optB88-vdW//rev-vdW-DF2 run on reaction Ir(cyclo[CH2CHCHCHCHCH])(EtCp)* → Ir(EtCp)* + cyclo[CH2CHCHCHCHCH]* on Ir(100) (remark: the same calculation in rev-vdW-DF2 missed its lab check; an adsorbate's ring lies on the surface, and has nearly left its metal) finished: energy barrier for the surface reaction from the adsorbed initial state = 0.87 eV
r2SCAN+rVV10//rev-vdW-DF2 run on the reaction MoI4* → MoI3* + I* on Mo(110) precovered with 14.3 Zn per nm², 1.12 nm² cell (remark: the same calculation in rev-vdW-DF2 missed its lab check on clean surfaces' barriers) finished: energy barrier for the surface reaction from the adsorbed initial state = 0.32 eV, apparent activation energy relative to the gas-phase reactant = -3.01 eV
rev-vdW-DF2 run on the reaction Rh(acac)(cod)* → Rh(CH3C(O)CHC(CH2)O)(cod)* + H* on Rh(211) precovered with 5.6 CH3 per nm², 1.78 nm² cell, acac: acetylacetonate, cod: 1,5-cyclooctadiene (remark: this method missed its lab check on clean surfaces' barriers) finished: energy barrier for the surface reaction from the adsorbed initial state = 0.96 eV, apparent activation energy relative to the gas-phase reactant = -0.01 eV
optB88-vdW//rev-vdW-DF2 run on dissociation of adsorbed SiCl2F into adsorbed SiClF and Cl on the Co/Si-terminated CoSi2(110) surface (remark: the same calculation in rev-vdW-DF2 missed its lab check) finished: energy barrier for the surface reaction from the adsorbed initial state = 0.17 eV